* BiCuSnTe3(010) slab in P21/m, thickness t = 8.5 Å: DFT (PBEsol) mean nearest-neighbour distance 2.743 Å, slab thickness between the outermost nuclei 6.760 Å, shortest nearest-neighbor distance 2.507 Å